Computed values

An oxygen vacancy next to a sodium atom occupying a zinc lattice site in ZnO (charge 0, spin 1/2, about Cs symmetry, nucleus: Zn with 3 O at 1.93 to 1.94 Å, with the most spin, mean of 2 alike) was studied in DFT-HSE06 (remark: this charge is never the stable one), where its zinc-67 nuclear quadrupole coupling constant (NQCC) equals 39.8 MHz, its asymmetry parameter of the electric-field-gradient (EFG) tensor equals 0.10, its atomic spin population (Voronoi partitioning) equals 0.192 electrons, its l = 0 projected spin population in the atom's PAW sphere equals 0.025 electrons, its p-projected spin magnetization within the atom's PAW sphere equals 0.032 electrons and its Nd↑ − Nd↓ in the atom's PAW sphere equals 0.007 electrons.